First-principles data

Crystal	Space group	Case	Theory	Remark	Principal ³¹P hyperfine value (smallest in size) [MHz]	Principal ³¹P hyperfine value (middle in size) [MHz]	Principal ³¹P hyperfine value (largest in size) [MHz]
zinc-blende gallium(III) phosphide	F-43m	complex formed by a phosphorus vacancy and gallium-site magnesium (V_P–Mg_Ga), charge -3, spin 1/2, about Cs symmetry, nucleus: P with 3 Ga at 2.33 to 2.34 Å and 1 Mg at 2.59 Å, 4.28 Å from the atom with the most spin, mean of 2 alike	HSE	the isotropic part lacks core polarization	26.3	26.6	35.5